Simulation summary

When the Y_Al-Zn_Al associate in sapphire (aluminum oxide) (charge 0, spin 1/2, about C1 symmetry, nucleus: Al with 6 O at 1.85 to 1.96 Å, 1.92 Å from the atom with the most spin) is calculated with DD-PBE0 on HSE06 geometries, the aluminum-27 nuclear quadrupole coupling eQV_zz/h is 3.91 MHz and the Voronoi atomic spin population ρ is -0.003 electrons.
We ran HSE06 on the Li_Al-Sc_Al associate in aluminum nitride (charge 0, spin 1, about Cs symmetry, nucleus: Al with 4 N at 1.87 to 1.88 Å, 1.88 Å from the atom with the most spin, mean of 2 alike) and found that its aluminum-27 nuclear quadrupole coupling eQV_zz/h is 3.22 MHz, its asymmetry parameter η is 0.53, its Voronoi atomic spin population ρ is -0.004 electrons, its s-orbital spin population in the atom's PAW sphere is -0.003 electrons, its PAW-sphere p spin population of the atom is -0.005 electrons and its integrated d spin density inside the atomic PAW sphere is 0.004 electrons.